First-principles data

| Compound | Space group | Case | Theory | Remark | Surface energy γ [J/m^2] |
|---|---|---|---|---|---|
| MoAl2 (001) | Cmcm, No. 63 | 11.0 Å film | LDA | doubtful: it includes the strain energy of another functional's geometry | 2.5 |
| Sr2Ta2O7 (110) | C2/m, No. 12 | 11.2 Å film | vdW-DF3-opt1 | doubtful: it includes the strain energy of another functional's geometry | 0.7 |
| CaZn (11-20) | R-3m, No. 166 | 10.9 Å film | GGA-PBEsol | - | 0.8 |
| Sc2N (001) | I41/amd, No. 141 | 11.8 Å film | LDA | doubtful: it includes the strain energy of another functional's geometry | 1.6 |
| BaCdO2 | Pnma | (001) surface, 11.9 Å film | GGA-PBEsol | - | 0.9 |
| V2NiCu (110) | P4/mmm, No. 123 | 3.5 Å film | r2SCAN+rVV10 | - | 2.8 |
| KGdS2 (11-20) | R-3m, No. 166 | 6.1 Å film | r²SCAN | doubtful: it includes the strain energy of another functional's geometry | 0.8 |
| BaCuAs (100) | I41md, No. 109 | 11.0 Å film | PET-OMat-S+D3(BJ) (machine-learned potential) | - | 1.0 |
| Co6Al5Ge | Cmmm | (010) surface, 12.0 Å film | BEEF-vdW | doubtful: it includes the strain energy of another functional's geometry | 2.0 |
| Co2PtNi2 (110) | I4/mmm, No. 139 | 3.6 Å film | r²SCAN | - | 2.3 |
| In2SnBr2I2 (110) | C2/m, No. 12 | 12.4 Å film | HSEsol | doubtful: it includes the strain energy of another functional's geometry | 0.1 |
| CaYPd4Al2 | P-6m2 | (11-20) surface, 4.3 Å film | mBEEF | doubtful: it includes the strain energy of another functional's geometry | 1.2 |
| Y2ZrRh3 (10-10) | P-3m1, No. 164 | 4.1 Å film | HSE | doubtful: it includes the strain energy of another functional's geometry | 1.5 |
| InAl5As6 (100) | C2, No. 5 | 12.2 Å film | HSE | doubtful: it includes the strain energy of another functional's geometry | 0.8 |
| Tl3Cd2I7 | Pbam | (010) surface, 14.7 Å film | r²SCAN | doubtful: it includes the strain energy of another functional's geometry | 0.1 |
| Ru4Ir4Co (100) | I4/mmm, No. 139 | 8.0 Å film | r²SCAN | doubtful: it includes the strain energy of another functional's geometry | 3.1 |